At the DFT-r2SCAN level, an O atom (bonded to 4 In at 2.17 to 2.26 Å) in amorphous In-Ga-Zn oxide (In:Ga:Zn = 2:1:1) (defect-free, quenched sample 3) (remark: such values missed their lab check; a learned potential made the glass) shows a quadrupole coupling C_Q of ¹⁷O of 2.61 MHz and a field-gradient asymmetry η of 0.69.